Calculated properties

| compound | case | method | remark | removal energy (at the easiest site found, with any ligands taken from the surface) [eV] |
|---|---|---|---|---|
| clean GaAs(110) surface after uptake of 11.8 F atoms/nm² | removal of one surface atom as GaF(g), periodic surface cell, 1.35 nm² in area | HSE06//r2SCAN+rVV10 | not checked against measurements; a rebuilt layer, which a real surface needn't reach; an upper bound | 3.39 |
| diamond(111), with one H on each top C atom, after replacing 13.7 H per nm² by F | removal of one surface atom as CF2(g), periodic surface cell, 0.88 nm² in area | r2SCAN+rVV10 | not checked against measurements; an upper bound | 8.36 |
| a-Si3N4 with F and NH (rearranged) in which 1.7 N per nm² have each become 3 F | removal of one surface atom as SiF4(g), periodic surface cell, 1.16 nm² in area | HSE06//r2SCAN+rVV10 | not checked against measurements; a rebuilt layer, which a real surface needn't reach; an upper bound; one patch of a glass that a learned potential made | 2.56 |
| Ge(111), with one Cl on each top Ge atom, after adsorbing 9.6 Cl per nm² | removal of one surface atom as GeCl2(g), 1.25 nm² cell | rev-vdW-DF2//r2SCAN+rVV10 | not checked against measurements; a rebuilt layer, which a real surface needn't reach; an upper bound | 1.21 |
| initially bare Si(111), with adatoms and rest atoms (2×2), after adsorbing 5.9 HF per nm² | removal of one surface atom as SiF3(g), 1.53 nm² cell | HSE06//r2SCAN+rVV10 | not checked against measurements; a rebuilt layer, which a real surface needn't reach; an upper bound | 3.06 |
| H-saturated 4H-SiC(0001) (one H on each topmost Si) after 6.1 HCl/nm² of adsorption | removal of one surface atom as SiCl3(g), periodic surface cell, 0.98 nm² in area | RPBE//r2SCAN+rVV10 | not checked against measurements; a rebuilt layer, which a real surface needn't reach; an upper bound; on the hexagonally stacked one of this polytype's two terraces | 2.58 |
| initially bare bixbyite Y2O3(111) surface after replacement of 3.1 O/nm² with Br (2 Br per O replaced) | removal of one surface atom as YBr3(g), periodic surface cell, 1.94 nm² in area | RPBE//r2SCAN+rVV10 | not checked against measurements; a rebuilt layer, which a real surface needn't reach; an upper bound | 4.17 |
| GaN(10-10):NH2,H (one NH2 per top Ga, one H per top N) + 2.0 HCl nm⁻² | removal of one surface atom as NH3(g), periodic surface cell, 0.99 nm² in area | rev-vdW-DF2//r2SCAN+rVV10 | not checked against measurements; an upper bound | 0.99 |
| bare Ir(100) following chlorine adsorption, 20.4 × 10¹⁴ cm⁻² Cl added | removal of one surface atom as IrCl3(g), periodic surface cell, 1.18 nm² in area | RPBE//r2SCAN+rVV10 | not checked against measurements; a rebuilt layer, which a real surface needn't reach; an upper bound; r2SCAN+rVV10's magnetism here may be an artefact | 0.15 |
| clean ZrN(100) surface after uptake of 7.2 H atoms/nm² | removal of one surface atom as Zr(g), periodic surface cell, 0.84 nm² in area | rev-vdW-DF2//r2SCAN+rVV10 | not checked against measurements; a rebuilt layer, which a real surface needn't reach; an upper bound | 9.38 |
| bare Nb(110) following hydrogen adsorption, 9.8 × 10¹⁴ cm⁻² H added | removal of one surface atom as Nb(g), periodic surface cell, 0.92 nm² in area | rev-vdW-DF2//r2SCAN+rVV10 | not checked against measurements; an upper bound | 8.90 |
| rearranged form of amorphous SiO2 with OH, after adsorbing 2.8 HF per nm² | removal of one surface atom as H2O(g), 1.45 nm² cell | rev-vdW-DF2//r2SCAN+rVV10 | not checked against measurements; a rebuilt layer, which a real surface needn't reach; an upper bound; one patch of a glass that a learned potential made | 0.67 |